At the rev-vdW-DF2 level, the band of the antisymmetric deformation of CH3 bonded to Si (mixed with the umbrella of CH3 bonded to N; 5 modes per cell) at the reacting site after the step SiMe3(NMe2) → SiMe3* + NMe2* on clean (0001) surface of the β polymorph of Si3N4 (supercell cross-section 1.5 nm²) (remark: such values missed their lab check in r2SCAN+rVV10; the product may have lower forms) shows an ω_harm (intensity-weighted mean) of 1372 1/cm.

According to binary-encounter-Bethe (BEB) theory on Hartree-Fock orbitals with an ωB97M-V threshold, gaseous Mg(O2CH)2 (name: bis(formato)magnesium) (remark: this method missed its lab check) has a maximum total EI cross section of 10.3 Å².

At the rev-vdW-DF2 level, the band of the rock of CH3 bonded to N (mixed with the antisymmetric N-C stretch of CH3 bonded to N; the 2nd highest in wavenumber of 4 such; 2 modes per cell) at the reacting site before the step O-H* + O-SiMe2(NMe2)* → (O)2SiMe2* + HNMe2 (earlier: SiMe2(NMe2)2 binds at O-H and loses NMe2 as HNMe2) on amorphous SiO2 surface model (OH coverage = 4.1 nm⁻²) (supercell cross-section 1.5 nm²) (remark: not checked against measurements; one small patch, and a learned potential made the glass) shows a surface-normal component of the infrared intensity per cell of 47 km/mol.

At the PBEsol ΔSCF on r²SCAN+rVV10 geometries level, a surface O atom (bonded to 2 Ti, and to Ti of the adsorbate; 1.0 Å below the adsorbate-free surface's top heavy atom) beside the adsorbed product of the step O-Ti(OMe)3* + H2O → O-Ti(OH)(OMe)2* + MeOH (earlier: Ti(OMe)4 monomer binds at O-H and loses OMe as MeOH) on surface-hydroxylated anatase TiO2(001) (4.7 OH_t/nm²) (coverage 0.78 × 10¹⁴ cm⁻²) (remark: its lab check passed, but had no case like this; the real surface's full reconstruction is left out; the product may have lower forms) shows an EB(O 1s) (adsorbate-free surface E_vac = 0, calibrated to one experimental line) of 535.35 eV and a ΔEB(O 1s) relative to the substrate line of -0.34 eV.

According to hybrid DFT (HSE06), a Si vacancy near the interface of HfO2/SiO2 on Si(110) (2.7 Å into the Si from interface 4, the lower (110) face of Si against SiO2, at a site bonded to 4 Si) (remark: one site in one model; this method missed its lab check; includes rebonding) has a vertical CTL (-1 → -2) referenced to the Si VBM of 1.45 eV, an E_relax after vertical transition (-1 → -2) of 0.36 eV, a vertical CTL (-2 → -1) referenced to the Si VBM of 0.78 eV, an E_relax after vertical transition (-2 → -1) of 0.32 eV and a configuration-coordinate difference ΔQ between the -1 and -2 charge states of 4.1 amu^½ Å.

At the r²SCAN+rVV10 level, a free-standing (100) film of 8 cation layers cut from tetragonal (P42/nmc) Hf0.5Zr0.5O2 (indexed on a 3.6 × 3.6 × 5.2 Å cell, Hf and Zr in alternate planes, with 4 H2O taken up on each face per 37 Å² cell) (remark: not checked against measurements; it may have no barrier to the lower form; only metastable) shows a relative energy ΔE taking the bulk m-phase (P21/c) and isolated H2O at 0 K as zero of -51.9 meV per cation and an E − E_min (E_min: lowest energy found for this film) of 12 meV per cation.

At the DFT (r2SCAN) level, an O atom (bonded to 4 In; 3.82 Å from the defect) at interstitial H (charge -1; as a hydroxyl; nearest metals In at 2.6 Å, In at 2.7 Å, In at 2.7 Å, In at 2.7 Å and In at 2.9 Å) in In2O3 in the amorphous state (remark: such values missed their lab check; a learned potential made the glass; it may ionize in a larger cell; metals trap two of the electrons, and in HSE06 such forms are almost never as stable as charge +1) shows an oxygen-17 quadrupolar coupling C_Q of -1.00 MHz and a η (EFG) of 0.40.

At the HISS level, Te on O's site in alpha-Al2O3 in R-3c (net spin 1 μB at charge +1 and 0 μB at charge 0) shows a configuration-coordinate difference ΔQ between the q = +1 and q = 0 equilibrium geometries of 2.85 amu^½ Å and a largest atomic displacement between the +1 and 0 charge states of 0.23 Å.

According to PBEsol on rescaled r²SCAN geometries, (10-10) cleavage with Ru replacing Ta atoms at the fracture plane in TaN (tantalum nitride) in P-6m2 (WC-type, 1/4 Ru per primitive surface cell (2.95 per nm²), neutral, cleavage plane between layers spaced 1.70 Å, one side N-terminated, the other Ta-terminated) (remark: not checked against measurements; may be of another magnetic state) has a rigid ΔW_sep per Ru atom (doped minus pure crystal) of -2.38 eV, a σ_max of the rigid traction–separation curve (estimated at the r²SCAN peak position) of 51.7 GPa and a relative change in peak traction compared with the pure crystal, estimated at the r2SCAN peak opening of -17.9 %.

According to r²SCAN+rVV10, a short-circuited RuO2(100)/Hf0.5Zr0.5O2(001)/RuO2(100) capacitor with a polar Pca2_1 film and O-terminated electrodes (8 cation planes thick, ordered alloy, rutile RuO2 strained to fit the film, abrupt single-domain model, polarization counted from cubic fluorite, polarized from bottom to top, with one O moved from the film's outermost layer into the electrode at the top interface, one per 79 Å², neutral cell, planes counted from the interface that the polarization points away from) (remark: not checked against measurements; the film became distorted at an interface) has a PDOS of cation plane 7 at the Fermi level of 0.0022 per eV per cation and a PDOS of cation plane 8 at the Fermi level of 0.043 per eV per cation.

At the DFT (r2SCAN) level, NbC (niobium carbide) in Fm-3m (tensile axis ∥ [110], all other σij = 0) (remark: past the first instability in r2SCAN) shows a length of the most stretched Nb–C bond at 10% tensile strain of 2.326 Å, a length of the most stretched Nb–C bond at 12.5% tensile strain of 2.350 Å, a length of the most stretched Nb–C bond at 15% tensile strain of 2.373 Å, a length of the most stretched Nb–C bond at 17.5% tensile strain of 2.396 Å, a length of the most stretched Nb–C bond at 20% tensile strain of 2.418 Å and a length of the most stretched Nb–C bond at 22.5% tensile strain of 2.442 Å.

According to DFT (PBEsol), boundary diffusion of Bi along the commensurate (coincidence) Cu(111)/3C-SiC(111) interface, Si termination (commensurate 13:9 interface supercell, rotated 13.9°, SiC strained -1.4%/-1.4%) (remark: the same calculation in r2SCAN missed its lab check; an idealized interface) has an activation enthalpy of diffusion in the [-101] direction, including any defect formation enthalpy of 1.77 eV, an activation enthalpy of diffusion in the [1-21] direction, including any defect formation enthalpy of 1.77 eV, a minimum activation energy over directions, referenced to bulk diffusion of 0.21 eV and a Qgb − Qv + E_seg (minimum over directions, E_seg < 0 for segregation) of -0.32 eV.

At the r²SCAN on r²SCAN+rVV10 geometries level, a C atom (in C6H8N, which has no bond to the surface; bonded to 2 C and N) of reacted aniline (turned into C6H8N (with H from the slab, with no bond to the surface)) on GaN(0001) with 75% OH and 25% H2O on the top-layer Ga sites (coverage 0.95 × 10¹⁴ cm⁻²) (remark: the slab has an unscreened polarization field; the surface is metastable, as it has a lower form; other products may be lower) shows a C Bader charge (ground state) of 0.31 e, a C Bader charge (core-hole state, incl. hole charge) of -0.88 e and a ΔN_Bader of the adsorbate (core-hole state minus ground state, overestimates charge transfer) of 0.10.

At the harmonic transition-state theory on rev-vdW-DF2 level, the reaction NH* + O* → OH* + N* on Al/Cu-terminated η2-CuAl(001) (axes b < c < a) (remark: this method missed its lab check on barriers) shows a log10 of the forward rate constant in s⁻¹ at 200 °C, per site at unit coverages of -1.4, a log10 of the forward rate constant in s⁻¹ at 300 °C, per site at unit coverages of 1.0, a log10 of the forward rate constant in s⁻¹ at 400 °C, per site at unit coverages of 2.7 and a log10 of the site-normalized backward rate constant in s⁻¹ at unit coverages, 300 °C of 6.2.

At the DFT (r2SCAN) level, a single Cl atom inserted into amorphous Ta50Si20N30 (lowest-energy site, averaged over cells) (remark: a most stable site has a host atom moved to another place, and a lower one may have been missed; a learned potential made the glass) shows a closest host-atom distance from Cl of 2.49 Å and a nearest-neighbour count of Cl of 6.7.

According to DFT (r2SCAN), an In atom (bonded to 5 O; 2.63 Å from the defect) at interstitial H (charge -1; as a hydroxyl; nearest metals In at 2.6 Å, In at 2.6 Å, In at 2.8 Å, In at 2.9 Å and In at 3.3 Å) in a-InGaO (In:Ga = 2:1) (remark: such values missed their lab check, which had only other elements; a learned potential made the glass; metals trap two of the electrons, and in HSE06 such forms are almost never as stable as charge +1) has a nuclear quadrupole interaction constant C_Q(¹¹⁵In) of 338 MHz and a η (EFG) of 0.25.

According to optB88-vdW//rev-vdW-DF2, the reaction MoCp(CO)2(NO)* → MoCp(CO)(NO)* + CO* on Mo(110) precovered with 9.1 CO per nm² (cell cross-section 1.75 nm^2) (remark: the same calculation in rev-vdW-DF2 missed its lab check on clean surfaces' barriers; the barrier may be too high, as the path starts above the reactants' lowest state; any barrier to entering the layer is left out) has a transition-state energy relative to the gas-phase reactant of -3.34 eV.

At the DFT (r2SCAN) level, Pd2Al3 in P-3m1 (D513 structure, in tension along [10-10], other stresses relaxed) shows an energy relative to the unstrained structure at 1% tensile strain of 0.9 meV atom⁻¹, an energy relative to the unstrained structure at 2.5% tensile strain of 5.5 meV atom⁻¹, an energy relative to the unstrained structure at 5% tensile strain of 20.2 meV atom⁻¹, an energy relative to the unstrained structure at 7.5% tensile strain of 42.2 meV atom⁻¹, an energy relative to the unstrained structure at 10% tensile strain of 69.6 meV atom⁻¹ and an energy relative to the unstrained structure at 12.5% tensile strain of 100.6 meV atom⁻¹.

At the PBE0-D3(BJ)//ωB97X-D3(BJ) level, the gas-phase dissociative ionization e⁻ + TaCl4(hfac) → TaCl4⁺ + hfac + 2 e⁻ (hfac: hexafluoroacetylacetonato) (remark: not checked against measurements) shows a reaction threshold energy from thermochemistry at 0 K of 11.29 eV.

According to rev-vdW-DF2 on r²SCAN+rVV10 geometries, the reaction Si-Si + HBr → Si-Br + H-Si of one molecule with one Si-Si bond in H12Si108 model of a-Si:H with 10% H (one typical site, d(Si–Si) = 2.35 Å, attacked Si bound to 4 Si, leaving Si to 4 Si, ∠(attacked–leaving–neighbor) = 98°, 100°, 102°) (remark: the same calculation in r2SCAN+rVV10 missed its lab check on reaction energies; a learned potential made the glass; some cells of the glass have a lower form; the molecule splits at another bond first) has a ΔE_rxn (vs. free molecule + empty glass, negative = favourable) of 1.61 eV.

According to DFT (r2SCAN), Ag on Al's site in IrAl in Pm-3m has a q_Bader(Ag) of 0.04 e, a magnetic moment on the Ag atom of 0 μ_B, an Ω_rel of 4.5 Å^3, a closest Ag-Ir contact of 2.69 Å and a closest Ag-Al contact of 2.96 Å.

According to r²SCAN+rVV10//rev-vdW-DF2, the decomposition of SiH3N(CH3)2* into SiH2N(CH3)2* and H* over Ni/Si-terminated NiSi(010) (lattice constants ordered b < a < c) (remark: not checked against measurements) has a reaction energy at infinite separation of the adsorbed species of -0.83 eV.

According to r²SCAN+rVV10, a loss peak (mostly the umbrella of CH3 bonded to C) in the infrared difference spectrum (after less before, reacting groups only, field normal to the surface, 20 cm-1 line width) of the step ZnEt* → Zn* + Et* (earlier: ZnEt2 dissociates at its bond to Et) on bare Ir(111) surface (supercell cross-section 1.0 nm²) (remark: such values missed their lab check in r2SCAN+rVV10; noisy force constants; the product may have lower forms) has a harmonic frequency of 1389 1/cm.

At the dielectric-dependent range-separated hybrid r²SCAN level, Cr substituting for W next to O substituting for Se in free-standing single-layer 2H-WSe2 (remark: a charge is only barely stable; such values missed their lab check) shows a (+1/0) CTL above the VBM of 0.06 eV, a donor ionization energy (+1/0) of 2.52 eV and a defect level ε(+1/0) with respect to the vacuum level of -5.71 eV.

According to binary-encounter-Bethe (BEB) theory on Hartree-Fock orbitals with an ωB97M-V threshold, gaseous MgPhCl (name: chloro(phenyl)magnesium) (remark: not checked against measurements) has an electron-impact ionization rate constant (Maxwellian EEDF, Te = 2 eV) of 6.8e-16 m³/s, an electron-impact ionization rate constant (Maxwellian EEDF, Te = 3 eV) of 4.9e-15 m³/s, an electron-impact ionization rate constant (Maxwellian EEDF, Te = 5 eV) of 2.9e-14 m³/s and an electron-impact ionization rate constant (Maxwellian EEDF, Te = 10 eV) of 1.4e-13 m³/s.

According to hybrid DFT (HSE06), H at an interstitial site (H_i) in zinc-blende cadmium telluride in F-43m (total spin moment of 1 μB in the 0 charge state and 0 μB in the -1 charge state) (remark: one charge is never the lowest (negative U); such values missed their lab check) has a relaxation energy in charge state 0, from the equilibrium geometry of charge state -1 of 0.75 eV.

At the r²SCAN+rVV10 level, a free-standing (110) film of 6 cation layers cut from rutile (P42/mnm) GeO2 (2×1 cell, bare, doped with 1 Hf for Ge per 36 Å² cell, dopants in the second cation layer) (remark: not checked against measurements) shows an ECN_av(Hf) of 5.9, an average bond length around hafnium of 2.018 Å, a mean net atomic charge of Hf from Bader analysis of 2.66 e and an avg. bond-vector change (far from dopants) of 0.00 Å.

According to harmonic transition-state theory on RPBE//rev-vdW-DF2, the surface reaction NH3(ads) → NH2(ads) + H(ads) on Rh(111) precovered with 1.9 ethylcyclopentadienyl groups per nm² (cell cross-section 1.57 nm^2) has a log10 of the forward rate constant in s⁻¹ at 200 °C of 2.4, a log10 of the forward rate constant in s⁻¹ at 300 °C of 4.3, a log10 of the forward rate constant in s⁻¹ at 400 °C of 5.6, a log10 of the site-normalized backward rate constant in s⁻¹ at unit coverages, 300 °C of 4.6 and a log10 of the unblocked reaction probability per gas-surface encounter at 300 °C (no blocking by the layer) of -11.9.

According to HSE06 on r²SCAN+rVV10 geometries, α-PbO2-type TiO2 with 1 La for Ti and 1 P for Ti in 16 formula units (lowest arrangement found, stress-free, space group P1) (remark: not checked against measurements; the α-PbO2-type cell is partly reconstructed; the α-PbO2-type cell's phonons weren't tested) has a calculated energy band gap of 4.21 eV.

According to DFT (r2SCAN), a near-interfacial In DB backed by one O and two As in the Al2O3/InAs(001) heterostructure (In-terminated substrate) (InAs side of interface 2 with Al2O3 (lower InAs(001) face, cation-terminated), distance 0.5 Å) (remark: one site in one model; one charge is only metastable; a nearby site is lower; a lower state of another sort isn't counted; the same calculation in HSE06 failed its lab check on Si and SiC) has a Fermi level position above the InAs VBM where the stable charge state changes between +1 and 0 of 0.80 eV.

At the B2GP-PLYP-D3(BJ)//ωB97X-D3(BJ) level, the gas-phase dissociative ionization e⁻ + S(OH)(OtBu) → S(OtBu) + OH⁺ + 2 e⁻ (remark: not checked against measurements) shows a reaction threshold energy from thermochemistry at 0 K of 15.91 eV.

At the hybrid DFT (HSE06) level, Ru at the In position (Ru_In) in zinc-blende indium phosphide in F-43m (energetically preferred configuration in each charge state) shows a relaxation volume of the defect with charge 0 of -17.4 Å^3, a (dE_f/dε_∥)_min over orientations, (001) biaxial strain, tension positive, q = 0 of 35 meV/%, a (dE_f/dε_∥)_max over orientations, (001) biaxial strain, tension positive, q = 0 of 87 meV/%, a lowest slope of formation energy vs. tensile strain among defect orientations, uniaxial stress along [110], charge 0 of -13 meV/% and a strain derivative of the defect formation energy for uniaxial stress along [110] (tensile strain positive), charge state 0, maximum over defect orientations of 48 meV/%.